DFT results

Crystal  Space group  Case  Functional  Remark  Result  expt.
RuWO5  Pmma  neutral O vacancy (next to 2 Ru and 1 W), 28-atom cell, from the pure elements  DFT (PBEsol)  -  formation energy 3.30 eV  -
LaCo<sub>2</sub>Zn<sub>5</sub>  Immm, no. 71  (010)-oriented surface, film thickness 7.2 Å  r2SCAN+rVV10  doubtful  density of states within about 0.2 eV of the Fermi level 0.566 states/eV per atom  -
TiNbCN  C2/m, no. 12  -  DFT (r2SCAN)  -  density of states within about 0.4 eV of the Fermi level 0.373 states/eV per atom  -
V<sub>4</sub>GaGe  P4/mmm, no. 123  -  PBEsol+DMFT  -  largest lasting moment of a d shell in the paramagnet 0.228 μB; largest instantaneous moment of a d shell 1.896 μB; mass enhancement of the quasiparticles 1.303  -
TaRhAl<sub>2</sub>  P4/mmm, no. 123  (110)-oriented surface, film thickness 8.3 Å  r2SCAN+SOC  -  density of states within about 0.2 eV of the Fermi level 0.528 states/eV per atom  -
Ta<sub>5</sub>RhPt<sub>4</sub>  P4/mmm, no. 123  -  TM  -  density of states within about 0.4 eV of the Fermi level 0.635 states/eV per atom  -
MnNi<sub>3</sub>  I4/mmm, no. 139  -  DFT (r2SCAN)  not the ground state  magnetic moment 1.36 μB per atom  MnNi3 (phase not stated): saturation moment per atom 1.02 μB
Ti6NO  P-31c  (10-10) surface, 8.9 Å film  DFT-LDA  doubtful: it includes the strain energy of another functional's geometry  surface energy 2.45 J/m²  -